PbSnSSe (R3m) by DFT-PBEsol => bulk modulus B 55 GPa
Na3Cl2I (P-3m1) by DFT-PBE => bulk modulus B 20 GPa
bct Sn (I4/mmm) by PET-OMAD-S (machine-learned potential) => bulk modulus B 53 GPa; vs observed: bulk modulus = 56.65 GPa (body-centered tetragonal, high-pressure phase, extrapolated to zero pressure, diamond anvil XRD)
Ga2ScAlO6 (R3) by MACE-MPA-0 (machine-learned potential) => bulk modulus B 188 GPa
ordered In0.75Ga0.25P (P-43m) by PBEsol+D3 => bulk modulus B 75 GPa
ordered CdTe0.5S0.5 (P-4m2) by r2SCAN+D3(BJ) => bulk modulus B 51 GPa
HfZr2Ta3N6 (P-62m) by DFT-PBE => bulk modulus B 289 GPa
FePtGa2 (P4/mmm) by DFT-PBEsol => bulk modulus B 205 GPa